Computed values

Al(C2H5)2Cp adsorbed on Al/Ru-terminated RuAl(110)
functional: rev-vdW-DF2
remark: an adsorbate's ring lies on the surface, and has nearly left its metal
shortest Al-Ru distance (adsorbate Al, surface Ru): 2.48 Å
shortest Al_ads–Al_surf distance: 2.59 Å
shortest C-Ru distance (adsorbate C, surface Ru): 2.24 Å
longest Al-C bond length in the adsorbate: 2.17 Å
intramolecular C–H bond length of the adsorbed species: 1.15 Å
longest C-C bond length in the adsorbate: 1.53 Å